DFT results

formula	space group	functional	remark	formation energy [eV per atom]
VPt	P4/mmm, no. 123	vdW-DF3-opt1	-	-0.6
Ba2La2Ag2SeS5	Cm, no. 8	r²SCAN+D4	doubtful: it includes the strain energy of another functional's geometry	-1.9
Sc2HfInC	P4/mmm, no. 123	OFR2	-	-0.7
YCsO2	P63/mmc, no. 194	MS-PBEl	-	-2.4
MgZn3Se4	P-43m	WC	-	-0.8
Ti2Ge3C5	R3m, no. 160	DFT (r2SCAN)	-	0.1
Y2ZnPt3	R-3m	PET-OMat-S (machine-learned potential)	-	-1.0
ScBrI2	C2/m, no. 12	DFT (LDA)	-	-1.8